Calculated properties

We ran r2SCAN on L12 Ni3Pd (#221) and found that its density is 9.99 g cm⁻³, its energy relative to the most stable decomposition products is 44 meV/atom, its cohesion energy is 4.48 eV atom⁻¹ and its total DOS at the Fermi energy is 1.24 per eV per atom. We ran r2SCAN on Cd4Se3S5 (#146) and found that its density is 5.19 g cm⁻³, its energy relative to the most stable decomposition products is 74 meV/atom and its cohesion energy is 2.68 eV atom⁻¹. When Ca16Si7PoO32 (#6) is calculated with PBE0, the density is 3.30 g cm⁻³ and the energy relative to the most stable decomposition products is 24 meV/atom. We ran r2SCAN on the titanium vanadium oxide Ti3VO6 (#146) and found that its density is 4.68 g cm⁻³, its cohesion energy is 6.65 eV atom⁻¹ and its total DOS at the Fermi energy is 0.186 per eV per atom. We ran r2SCAN on intermetallic Li2Ni2Ga3 (#12) and found that its density is 6.19 g cm⁻³, its energy relative to the most stable decomposition products is 105 meV/atom, its cohesion energy is 3.29 eV atom⁻¹ and its total DOS at the Fermi energy is 0.28 per eV per atom. We ran r2SCAN on the calcium lanthanum iron arsenide Ca3LaFe8As8 (#16) and found that its density is 5.78 g cm⁻³, its energy relative to the most stable decomposition products is 23 meV/atom, its cohesion energy is 4.14 eV atom⁻¹ and its total DOS at the Fermi energy is 0.21 per eV per atom. We ran r2SCAN+rVV10 on ZrO(SeO3) (#62) and found that its density is 4.38 g cm⁻³, its energy relative to the most stable decomposition products is 18 meV/atom and its cohesion energy is 5.64 eV atom⁻¹. We ran r2SCAN on intermetallic LiRh6In5 (#12) and found that its density is 10.40 g cm⁻³, its energy relative to the most stable decomposition products is -4 meV/atom, its cohesion energy is 4.35 eV atom⁻¹ and its total DOS at the Fermi energy is 0.23 per eV per atom.